DFT results

[r2SCAN + a Boltzmann-Landauer line model] polycrystalline C11b MoSi2 interconnect line with a 1 nm nonconducting liner, trench twice as deep as wide, 295 K, diffuse walls, grain length a third of the conductor's width (remark: not checked against measurements; some of the line model's inputs missed their lab checks; the grain boundaries' resistance may depend on the cell; the grain boundaries' resistance may not be converged): line resistance (12 nm trench width) = 42300 Ω/μm
[r2SCAN + a Boltzmann-Landauer line model] a polycrystalline CsCl-type IrAl interconnect line with a 1 nm nonconducting liner, trench twice as deep as wide, 295 K, diffuse walls, no grain boundaries (remark: not checked against measurements; some of the line model's inputs missed their lab checks; the functionals differ widely on the bulk resistivity): line resistance (12 nm trench width) = 986 Ω/μm